crystal  space group  functional  surface energy γ [J/m^2]
ScGeSe (0 0 1)  P4/nmm  r²SCAN  0.33